Simulation summary

DFT (r2SCAN) predicts that Si5Ge3Sn2 (space group R3m) (remark: doubtful: it includes the strain energy of another functional's geometry) has a formation energy of 0.11 eV atom⁻¹.

Experimentally, Ge0.2Si0.8 (alloy, amorphous) has an optical gap of 1.62 eV (film, hydrogenated (a-Si1-xGex:H), glow discharge). GFN1-xTB (tight binding) predicts that rhombohedral ordered Ge$_{0.2}$Si$_{0.8}$ (space group R3m, #160) (+2% [0001] uniaxial strain) has a calculated E$_g$ of 0.37 eV.

DFT (PBE) predicts that orthorhombic Pb$_3$S$_2$Se (space group Cmcm, #63) has an orientationally averaged effective hole mass (harmonic average) of 0.144 mₑ.

hybrid DFT (HSE06) predicts that monoclinic As$_2$Ga$_4$NP (space group Cm, #8) (remark: doubtful: the step to a band edge, which was taken from another method's bands, may not hold here) has a calculated E$_g$ of 0.00 eV.